DFT results

[r²SCAN+rVV10] BSe in #42: energy per atom referenced to the R-3m structure = 20.46 meV per atom
[HSE] CsTlHfF6 in #149: computed band-gap energy = 6.29 eV
[LDA] Y5Si in #12 (remark: doubtful: it includes the strain energy of another functional's geometry): E_form = -0.12 eV per atom
[HSE] ordered Hg0.75Zn0.25Se0.75Te0.25 in #6: computed smallest direct gap = 0.303 eV
[M06-HF] ordered ZnSe0.25Te0.75 in #38: computed smallest direct gap = 6.877 eV
[TPSS] Ba2AgCu in #160: electronic DOS in a window of about ±0.2 eV centered on the Fermi energy = 0.695 states/eV per atom, average Fermi velocity = 3.572 10⁵ m/s
[SG4] Pd5Ag4 in I4/mmm: electronic DOS in a window of about ±0.4 eV centered on the Fermi energy = 0.704 states/eV per atom
[PET-OMat-S (machine-learned potential)] GaWO4F in #129: elastic stiffness constant C44 = 44.69 GPa, maximum zone-centre phonon frequency ω_max of the modelled cell = 962.8 1/cm, isotropic Poisson ratio (VRH) = 0.268, isotropic aggregate V_P = 4.845 km s⁻¹, isotropic aggregate V_S = 2.727 km s⁻¹, θ_D from the mean sound velocity = 375.7 K
[PET-OMat-S (machine-learned potential)] Ti2RhPtGe2 in P-6m2 (remark: without LO-TO splitting): highest phonon wavenumber at q = 0 (without LO–TO splitting) = 277 1/cm
[GGA-PBEsol] Mg2GeSe4 in #227, at 3 GPa: volume per atom = 21.8 Å3/atom
[GGA-PBEsol] ordered HgSe0.75S0.25 in #38, at 1 GPa: computed band-gap energy = 0.00 eV
[r²SCAN] Zr2AuAg in #25: ρ(300 K) = 42.7 micro-ohm cm
[PBEsol+D3] Ga2SiTe in #122: volume per atom = 25.3 Å3/atom
[r²SCAN] ordered Ta0.25Nb0.75Pt in #42: volume per atom = 16.2 Å3/atom
[OFR2] HfNb2N in #129: E_form = -0.94 eV per atom
[DD-r²SCANH] Ca3Tl3SeS2Cl3 in #8: computed smallest direct gap = 4.261 eV
[GGA-PBEsol] PbCdSnS3 in #156, -0.75% biaxial strain in the (0001) plane: strain energy E_s = 0.762 meV per atom, mean biaxial stress (tension positive) = -0.712 GPa
[PET-OMat-S (machine-learned potential)] CuAsTe in P-3m1: E_form = -0.01 eV per atom
[rVV10] TiSnPtSe6 in P312 (remark: doubtful: it relaxed to a cell whose proportions differ from the given one's by over 8%): E_form = -0.51 eV per atom
[HSE] YCuOS in R-3m: computed band-gap energy = 2.88 eV
[TPSS] CaNbO3 in #167: electronic DOS in a window of about ±0.4 eV centered on the Fermi energy = 0.338 states/eV per atom
[MACE-MPA-0 (machine-learned potential)] Ru3Rh2Ag in #156: Voigt–Reuss–Hill shear modulus = 114.7 GPa, Hill Young's modulus E_H = 295.8 GPa, elastic stiffness constant C11 = 466.4 GPa, elastic stiffness constant C12 = 170.1 GPa, elastic stiffness constant C13 = 119.1 GPa, elastic stiffness constant C33 = 379.0 GPa
[MS0] BaLu2O4 in #227: E_form = -3.46 eV per atom
[r²SCAN] WN in #8: electron-phonon coupling parameter = 0.145, electron MFP at 300 K = 17.89 nm
[HSE] ordered Hf0.5Zr1.5Zn in #99, on the lattice of HfZr3Cu2: lowest optical-branch frequency at the BZ center (negative for an imaginary mode) = 86.31 1/cm
[PET-OMat-S (machine-learned potential)] K2NaBr3 in Immm: volume per atom = 34.3 Å3/atom
[r²SCAN+rVV10] MoPtS2Te2 in P3m1: volume per atom = 23.1 Å3/atom
[HSE] LaPbSbO6 in P312, at 15 GPa: computed smallest direct gap = 4.232 eV
[HSE] Na3AsS4 in #31: computed band-gap energy = 3.44 eV
[r²SCAN] Ra2ZrSnO6 in #225, +2% biaxial strain in the (001) plane, other dimensions held (remark: without LO-TO splitting): highest phonon wavenumber at q = 0 (without LO–TO splitting) = 690 1/cm
[v2-sregTM] ordered CdS0.5Se0.25Te0.25 in #82: CBM effective mass = 0.11 mₑ
[BEEF-vdW] ordered GaAs0.75Sb0.25 in #121: volume per atom = 25.7 Å3/atom